DFT results

| formula | case | method | remark | log10 θ_eq of the intact molecule at 250 °C, neglecting reactions |
|---|---|---|---|---|
| non-crystalline HfO2 with 6.7 surface OH groups per square nanometer | tetrakis(dimethylamido)hafnium adsorbed on a full inhibitor layer of 2,2,6,6-tetramethyl-3,5-heptanedione (enol) (bound by Hthd + OH* → C11H19O2* + H2O; 1.7 per nm²), 1.19 nm² cell, gas at 10 Pa | transition-state theory on ωB97M-V//r2SCAN+rVV10 | not checked against measurements; one patch of a glass that a learned potential made; with estimated vibrations | -8.8 |